Calculated properties

Within MACE-MPA-0 (machine-learned potential), MgZrNi4 [F-43m] is found to have an aggregate compressional wave velocity V_P of 5.915 km/s, a transverse elastic wave velocity in the polycrystal of 3.192 km/s and a Θ_D (elastic) of 445.4 K.
Within MACE-MPA-0 (machine-learned potential), GaTaO₄ (gallium tantalate) [F-43m, No. 216] is found to have an aggregate compressional wave velocity V_P of 5.485 km/s, a transverse elastic wave velocity in the polycrystal of 2.215 km/s and a Θ_D (elastic) of 253.0 K.
Co₃Ag₂Cu [C2/m, No. 12] was studied in DFT-PBEsol, where its aggregate compressional wave velocity V_P equals 4.971 km/s, its transverse elastic wave velocity in the polycrystal equals 2.494 km/s and its Θ_D (elastic) equals 355.8 K.
K₂AlTlTe₄ [I-42m, No. 121] was studied in DFT (LDA), where its aggregate compressional wave velocity V_P equals 2.792 km/s, its transverse elastic wave velocity in the polycrystal equals 1.592 km/s and its Θ_D (elastic) equals 167.2 K.
ScPdNiIn [F-43m, No. 216] was studied in MACE-MPA-0 (machine-learned potential), where its aggregate compressional wave velocity V_P equals 4.396 km/s, its transverse elastic wave velocity in the polycrystal equals 2.124 km/s and its Θ_D (elastic) equals 277.6 K.
Within DFT-r2SCAN, CsCl-type ScIr is found to have an aggregate compressional wave velocity V_P of 4.674 km/s, a transverse elastic wave velocity in the polycrystal of 2.216 km/s and a Θ_D (elastic) of 290.6 K.
Nowotny–Juza lithium zinc phosphide was studied in PET-OMat-S+D3(BJ) (machine-learned potential), where its aggregate compressional wave velocity V_P equals 6.424 km/s, its transverse elastic wave velocity in the polycrystal equals 4.061 km/s and its Θ_D (elastic) equals 540.0 K.
half-Heusler TaPtGa was studied in PET-OMat-S (machine-learned potential), where its aggregate compressional wave velocity V_P equals 4.322 km/s, its transverse elastic wave velocity in the polycrystal equals 2.153 km/s and its Θ_D (elastic) equals 271.7 K.
Within DFT-PBEsol, Mo₆AgNi [Pm-3, No. 200] is found to have an aggregate compressional wave velocity V_P of 5.965 km/s, a transverse elastic wave velocity in the polycrystal of 2.887 km/s and a Θ_D (elastic) of 393.3 K.
Within DFT-HSE06, NaLi₃Sr₂Se₄ [Cm, No. 8] is found to have an aggregate compressional wave velocity V_P of 4.330 km/s, a transverse elastic wave velocity in the polycrystal of 2.537 km/s and a Θ_D (elastic) of 288.6 K.
CuTeF6 [Fm-3m] was studied in SevenNet-0 (machine-learned potential), where its aggregate compressional wave velocity V_P equals 5.220 km/s, its transverse elastic wave velocity in the polycrystal equals 2.379 km/s and its Θ_D (elastic) equals 308.9 K.
Within DFT-PBEsol, Ru₃CoNi₂ [Pmmm, No. 47] is found to have an aggregate compressional wave velocity V_P of 6.558 km/s, a transverse elastic wave velocity in the polycrystal of 3.590 km/s and a Θ_D (elastic) of 522.2 K.